| compound | symmetry | case | method | result |
|---|---|---|---|---|
| Hf2CoGe2 | P4/mbm | (100) surface, 9.3 Å film | DFT-HSE06 | calculated band gap 0.00 eV |
| plumbic oxide (PbO2) | Pnma, orthorhombic | Ta-for-Pb substitution, 1 in every 8 substituted | DFT-HSE06 | density of states within about 0.4 eV of the Fermi level 0.058 states/eV per atom |
| hexagonal close-packed elemental ruthenium | - | Cu substitutional, biaxial ε∥ = +1.6% on (0001), 6.25% Cu | r2SCAN-L | density of states within about 0.4 eV of the Fermi level 0.955 states/eV per atom |
| VSnS3Te | P3m1, trigonal | neutral vacancy on the vanadium sublattice, 24-site supercell | r2SCAN+D3(BJ) | density of states within about 0.4 eV of the Fermi level 0.282 states/eV per atom; spin polarisation near the Fermi level 58.33 %; net spin moment of the cell 2.487 μB; largest spin moment on one atom 1.123 μB |